V_O with added N near the a-SiO₂/a-InGaZnO₄ interface (1.6 angstroms inside the SiO₂ (amorphous) from interface 1) was studied in TASK (remark: one site in one model; shallow levels aren't counted), where its stable charge with the Fermi level at the VBM of amorphous InGaZnO4 equals 0.00 e and its stable charge with the Fermi level at the CBM of amorphous InGaZnO4 equals -1 e.